Computed values

At the GGA-PBEsol level, MnV2Co4Ga (space group I4mm) (remark: doubtful: it relaxed to a cell whose proportions differ from the given one's by over 8%) shows a magnetic moment of 0.96 μB per atom.

At the mTASK level, the (001) D0a NbNi3 surface (9.0 Å film) (remark: doubtful: the run may have ended in a false, metastable or unconverged electronic or spin state) shows a density of states within about 0.2 eV of the Fermi level of 0.622 states/eV per atom.

At the HSE06+D3(BJ) level, ordered PtSe1.4Te0.6 (space group Cm) shows a theoretical band gap of 0.00 eV.

According to HSE, the (110) Fe4Pd4Rh surface (space group I4/mmm) (11.2 Å film) (remark: doubtful: it includes the strain energy of another functional's geometry) has a surface energy of 1.67 J/m².

At the LDA level, the (010) ordered Sc0.5In0.5N surface (space group Pmc2_1) (18.3 Å film) shows an electron affinity of 4.32 eV.

At the PET-MAD-S 1.6 (machine-learned potential) level, a neutral Si vacancy (next to 2 Si) in Y3Si4 (space group Cmcm) (28-atom cell, Si-rich) shows a formation energy of 1.90 eV.

According to HSE, a vanadium atom occupying a Nb lattice site (site 2 of 5) in InMoNb14 (space group P4/mmm) (1 in 28) has a substitution energy of 0.46 eV.

According to MS2, Br6CaMgNa2 (space group R3) has a theoretical band gap of 5.03 eV.

At the PET-OMat-S (machine-learned potential) level, the (010) surface of Ba2CN2Br2 (space group C2/m) (6.9 Å film) shows a surface energy of 0.29 J/m².

According to GGA-PBEsol, Ti4InGeN2 (space group P-6m2) (remark: without LO-TO splitting) has a highest zone-center phonon of 600 cm⁻¹.

According to HSE, the (11-20) AuBaPd2 surface (space group R-3m) (6.9 Å film) has a work function of 3.30 eV.

According to r²SCAN+SOC, an In atom occupying a W lattice site (In_W) in MoPt2-type Pt2W (1 in 9) (remark: doubtful: it includes the strain energy of another functional's geometry) has a substitution energy of 0.46 eV.

At the r²SCAN+SOC level, a neutral La-site vacancy (V_La) (next to 4 As and 2 Se) in As3La4Se (space group P2/c) (32-atom cell) shows a density of states within about 0.4 eV of the Fermi level of 0.164 states/eV per atom.

At the r²SCAN+D4 level, the (010) ordered In0.4Ga0.2Al0.4As surface (space group Imm2) (6.2 Å film) shows a theoretical smallest direct gap of 0.979 eV.

According to LDA, a two-dimensional (2D) nanosheet of In2S3Si (space group P-1) (2 layers) has a hole mass (harmonic mean over directions) of 1.181 m_e.

According to r²SCAN, ClFHNa3 (space group C2/m) (remark: doubtful) has a hole mass (harmonic mean over directions) of 2.454 m_e.